crystal; system; method; remark; core-level Zn 2p3/2 binding-energy shift (relative to the substrate's own line) [eV]
bare wurtzite ZnO(10-10); "surface Zn atom (bonded to 3 O, and to N of the adsorbate; 0.3 Å above the adsorbate-free surface's top heavy atom) beside the adsorbed product of the step SiH3* → SiH2* + H* (earlier: SiH3(NiPr2) dissociates at its bond to NiPr2), coverage 0.75 per nm²"; PBEsol ΔSCF on r²SCAN+rVV10 geometries; "its lab check passed, but had no case like this; the product may have lower forms"; 0.74